r2SCAN+rVV10 predicts that Ca₂AuBi (P4/mmm, No. 123) has an ε″ (interband, 0.5 eV) of 31, an ε″ (interband, 0.75 eV) of 14, an ε″ (interband, 1 eV) of 6.4, an ε″ (interband, 1.25 eV) of 4.3, an ε″ (interband, 1.5 eV) of 5.0 and an ε″ (interband, 2 eV) of 12.